With r2SCAN, we obtain for orthorhombic F₄Nb₃O₈Ta (Pmm2, no. 25) a mixing energy relative to TaO₂F and NbO₂F in the Imma structure of -0.747 meV per atom.
Calculations on orthorhombic F₄NbO₈Ta₃ (Pmm2, no. 25) with SevenNet-0 (machine-learned potential) yield a mixing energy relative to TaO₂F and NbO₂F in the Imma structure of -1.389 meV per atom.
Calculations on TaNbO4F2 (Imm2) with r2SCAN yield a mixing energy relative to TaO₂F and NbO₂F in the Imma structure of -1.699 meV per atom.